Computed values

c-boron nitride, C-on-B substitution, net charge +1 e
functional: r2SCAN
remark: such values missed their lab check
initial-state N 1s core-level binding-energy shift relative to the perfect crystal, averaged over 4 atoms 1.5 Å from the defect center: 1.93 eV

methyl-terminated OSG (SiCOH) with Me/Si ≈ 0.67 (Si₂₇C₁₈O₄₅H₅₄ cell), reaction Si-CH3 + H2 → Si-H + CH4 of one molecule with one Si-CH3 bond, site selected as typical, Si–C distance 1.83 Å, first shell of 3 O and 1 C for the attacked Si, 3 H and 1 Si for the leaving C, Si–C–neighbor angles 109°, 111°, 112°
functional: r2SCAN+rVV10
remark: this method missed its lab check on reaction energies; the glass is a bond-switching model
reaction energy (relative to the gas-phase molecule and pristine glass, by-product in the gas phase, negative if exothermic): -0.06 eV

single B-for-Ni substitution 0.5 Å under the mixed Ni–Si termination of NiSi(111), lattice parameters b < a < c, B moves off the lattice site on relaxation
functional: RPBE on rescaled rev-vdW-DF2 geometries
remark: the same calculation in rev-vdW-DF2 missed its lab check on pure metals
B_Ni defect formation energy with chemical potentials from gas-phase BH₃ minus 3/2 H₂ for B and the ferromagnetic elemental solid for Ni: 0.96 eV
impurity segregation energy, E(this site) − E(same site type 4.0 Å deep): -0.74 eV

the reaction Al(C2H5)3Cl* + TiCl3* → Al(C2H5)2Cl* + Ti(C2H5)Cl3* on Al-terminated Al3Ti(110)
functional: rev-vdW-DF2
remark: this method missed its lab check
activation barrier with respect to the separately adsorbed reactants: 0.30 eV

amorphous phase of In-Ga-Zn-O with 2:2:1 cation stoichiometry, Zn atom (bonded to 4 O; 3.61 Å from the defect) at interstitial H (charge -1; as a hydroxyl; nearest metals Ga at 2.3 Å, In at 2.4 Å, In at 2.4 Å, Zn at 2.5 Å and Ga at 2.5 Å)
functional: r2SCAN
remark: such values missed their lab check; a learned potential made the glass; it may ionize in a larger cell; metals trap two of the electrons, and in HSE06 such forms are almost never as stable as charge +1
⁶⁷Zn quadrupolar coupling constant C_Q: 12.0 MHz
asymmetry parameter η of the electric field gradient tensor: 0.38

surface step [AlH₂(acac)]_ads → [AlH₂]_ads + [acac]_ads on the Al/Rh-terminated (110) facet of RhAl, acac: acetylacetonate
functional: optB88-vdW//rev-vdW-DF2
remark: the same calculation in rev-vdW-DF2 missed its lab check; the barrier may be too low, as DFT didn't follow the whole path
ETS − EIS, with the adsorbed reactant as initial state: 3.54 eV
apparent activation barrier, referenced to the gas-phase reactant: 0.47 eV

metal-insulator-metal stack (amorphous HfO₂, TaN(001) electrodes, O excess of 4.8 atoms/nm²), O atom (bonded to 3 Hf at 2.00 to 2.13 Å; 2.4 Å from the defect's centre; 4.1 Å into the amorphous HfO2 from the electrode's outer plane) at interstitial O (2.2 Å into the amorphous HfO2 from the electrode's outer plane) in a stack
functional: LAK ΔSCF on r2SCAN geometries
remark: atoms' shifts narrowly missed their lab check; one small model of the interface; the stack has a lower, rebuilt form; the oxide's binding energies are probably too high
binding energy of the oxygen 1s core level from the Fermi energy, calibrated using one experimental line: 531.18 eV

4H-silicon carbide, Sc-on-Si substitution paired with the C self-interstitial, 4H polytype, charge -1, Cs symmetry, local vibrational mode: the highest of 3, mainly a stretch of C-C
functional: r2SCAN
fractional contribution of the defect's carbon atom to the kinetic energy of the mode: 0.58
E_kin(atom)/E_kin(mode) for one C at 1.35 Å from the defect C: 0.40
fraction of the mode's kinetic energy on a Si atom 1.72 Å from the defect's C atom: 0.02
polar angle θ of the displacement relative to c (defect C): 81 degrees

bare Mo(110), surface Mo atom (bonded to 10 Mo, and to Cl and Mo of the adsorbate; level with the adsorbate-free surface's top heavy atom; one of 2 alike) beside intact adsorbed MoCl5, coverage 0.89 per nm²
functional: r2SCAN ΔSCF on r2SCAN+rVV10 geometries
remark: its lab check passed, but had no case like this; may be in another magnetic state; at best metastable, as a reacted form is lower
binding energy Eb of the molybdenum 3d5/2 level with respect to the Fermi energy after calibration to one experimental line: 227.64 eV
ΔEB(Mo 3d5/2) relative to the substrate line: -0.26 eV
initial-state contribution to the substrate-referenced molybdenum 3d5/2 binding-energy shift: -0.22 eV
Mo 3d5/2 final-state shift vs. the substrate line: -0.04 eV

bare amorphous InGaZnO4, intact adsorbed N2O, coverage 0.86 per nm²
functional: r2SCAN on r2SCAN+rVV10 geometries
remark: one small patch, and a learned potential made the glass
adsorption-induced vacuum level shift ΔE_vac (relative to the surface without adsorbate): -0.52 eV

the reaction cyclo[C(CH2CH3)(O)CHCHCHCH]* → CH3CH2C(O)CHCHCHCH* on Ni(111)
functional: rev-vdW-DF2
remark: not checked against measurements
ΔE of reaction with adsorbates at infinite separation: -0.26 eV

gas-phase reaction BCl3 + HF → BFCl2 + HCl
functional: transition-state theory on PBE0-D3(BJ)
remark: not checked against measurements; the barrier from the reactants' complex may be much higher
decadic logarithm of the rate per molecule (s⁻¹) at T = 200 °C with 100 Pa of the co-reactant: -3.1
decadic logarithm of the rate per molecule (s⁻¹) at T = 300 °C with 100 Pa of the co-reactant: -1.9
decadic logarithm of the rate per molecule (s⁻¹) at T = 400 °C with 100 Pa of the co-reactant: -1.2

diamond cubic silicon (Fd-3m, #227), Te–vacancy pair, charge -1, spin 1/2, about Cs symmetry, nucleus: Si with 4 Si at 2.36 to 2.39 Å, 4.05 Å from the atom with the most spin, mean of 2 alike
functional: DD-PBE0 on HSE06 geometries
remark: the isotropic part lacks core polarization
isotropic ²⁹Si hyperfine parameter A_iso: -22.0 MHz
²⁹Si anisotropic HFCC A_aniso (A∥ = A_iso + 2A_aniso): -3.83 MHz

monoclinic hafnium oxide (P2₁/c, #14), Hg-on-Hf substitution, net magnetization 0 μB (q = 0), 1 μB (q = -1)
functional: HISS + one-dimensional multiphonon theory with HSE06 coupling
remark: a lower electronic state was found; the carrier changes its orbital on the way; one vibration describes it poorly; the host also self-traps holes; near or past the s-wave limit, so it only shows fast capture; such values missed their lab check badly, and real capture can be far faster
direct non-radiative multiphonon capture cross-section for holes at room temperature, defect initially in charge state -1: 4.4e-15 cm²

AlN(0001), with NH2 on three in four of the top Al atoms and NH3 on the rest, (benzene)(1,3-cyclohexadiene)ruthenium adsorbed, 1.00 nm² cell
functional: HSE06-D3(BJ)//r2SCAN+rVV10
remark: not checked against measurements; the polar slab has an unscreened field
energy of molecular adsorption, with negative values meaning bound: -0.67 eV

amorphous MoO3 with 4.1 OH per nm² (a model of molybdenum's native oxide), MoCl5 adsorbed on a full inhibitor layer of 3-hexyne (bound by hexyne + H* → C6H11*; 2.7 per nm²), 1.46 nm² cell
functional: transition-state theory on r2SCAN+rVV10
remark: not checked against measurements; one patch of a glass that a learned potential made; with estimated vibrations
Arrhenius activation energy of molecular desorption at 400 °C: 0.78 eV
lg(A/s⁻¹) for desorption of the undissociated molecule, T = 400 °C: 18.3
log10 of the rate constant for non-dissociative desorption in s⁻¹ at 250 °C: 10.8
log10 of the rate constant for non-dissociative desorption in s⁻¹ at 400 °C: 12.5